DFT results

low-cristobalite SiO2(101) (single-silanol coverage: 4.9 nm⁻²), band of the Si-O stretch of OH bonded to Si (mixed with the motion of the slab's own bonds; 3 modes per cell) at the reacting site after the step O-H* + SiMe3(NMe2) → O-SiMe3* + HNMe2, cell area 1.6 nm²
functional: PBEsol
remark: not checked against measurements; the product may have lower forms
IIR per cell (E ⊥ surface): 37 km/mol